First-principles data

crystal	symmetry	functional	result
Cd3ZnF8	Pm-3m	r2SCAN + spin-orbit coupling	valence spin splitting 0.00 meV; valence spin splitting coefficient α 0.00 eV Å; conduction spin splitting 0.00 meV; conduction spin splitting coefficient α 0.00 eV Å
AcBeBrF<sub>4</sub>	C2/m	r2SCAN + spin-orbit coupling	valence spin splitting 0.00 meV; valence spin splitting coefficient α 0.00 eV Å; conduction spin splitting 0.00 meV; conduction spin splitting coefficient α 0.00 eV Å
C<sub>16</sub>H<sub>12</sub>N<sub>2</sub>O<sub>6</sub>Zn	P-1	r2SCAN + spin-orbit coupling	valence spin splitting 0.00 meV; valence spin splitting coefficient α 0.00 eV Å; conduction spin splitting 0.00 meV; conduction spin splitting coefficient α 0.00 eV Å
K2NaIBr6	P-1	r2SCAN + spin-orbit coupling	valence spin splitting 0.00 meV; valence spin splitting coefficient α 0.00 eV Å; conduction spin splitting 0.00 meV; conduction spin splitting coefficient α 0.00 eV Å
α-Li<sub>3</sub>AlF<sub>6</sub>	-	r2SCAN + spin-orbit coupling	valence spin splitting 0.00 meV; conduction spin splitting 0.00 meV
ytterbium tantalum fluoride (YbTaF<sub>7</sub>)	P2<sub>1</sub>/m	r2SCAN + spin-orbit coupling	valence spin splitting 0.00 meV; valence spin splitting coefficient α 0.00 eV Å; conduction spin splitting 0.00 meV; conduction spin splitting coefficient α 0.00 eV Å
Ag<sub>2</sub>SeCl	P2<sub>1</sub>/c	r2SCAN + spin-orbit coupling	valence spin splitting 0.00 meV; valence spin splitting coefficient α 0.00 eV Å; conduction spin splitting 0.00 meV; conduction spin splitting coefficient α 0.00 eV Å
Rb<sub>2</sub>AuAsS<sub>4</sub>	P2<sub>1</sub>/m	r2SCAN + spin-orbit coupling	valence spin splitting 0.00 meV; valence spin splitting coefficient α 0.00 eV Å; conduction spin splitting 0.00 meV; conduction spin splitting coefficient α 0.00 eV Å
C10H17NO3S	P-1	r2SCAN + spin-orbit coupling	valence spin splitting 0.00 meV; valence spin splitting coefficient α 0.00 eV Å; conduction spin splitting 0.00 meV; conduction spin splitting coefficient α 0.00 eV Å
Cs<sub>6</sub>OCl<sub>4</sub>	R-3c	r2SCAN + spin-orbit coupling	valence spin splitting 0.00 meV; valence spin splitting coefficient α 0.00 eV Å; conduction spin splitting 0.00 meV; conduction spin splitting coefficient α 0.00 eV Å
RbK2Ag3Bi2	R-3m	r2SCAN + spin-orbit coupling	valence spin splitting 0.00 meV; valence spin splitting coefficient α 0.00 eV Å; conduction spin splitting 0.00 meV; conduction spin splitting coefficient α 0.00 eV Å
Sr<sub>3</sub>SiH<sub>2</sub>	Cmcm	r2SCAN + spin-orbit coupling	valence spin splitting 0.00 meV; valence spin splitting coefficient α 0.00 eV Å; conduction spin splitting 0.00 meV; conduction spin splitting coefficient α 0.00 eV Å